DFT results

[HISS] hydrogen interstitial near the heterointerface of an amorphous Al2O3 film on amorphous SiO2, depth of 2.1 Å in amorphous Al2O3 from interface 1, 1 O neighbor(s) in charge state +1, 2 Al neighbor(s) in charge state -1 (remark: one site in one model; shallow levels aren't counted; its depth differs with its charge): thermodynamically stable charge state with EF at the valence band maximum of amorphous Al2O3 = 1 e, stable charge q with the Fermi energy at the amorphous Al2O3 conduction-band edge = -1 e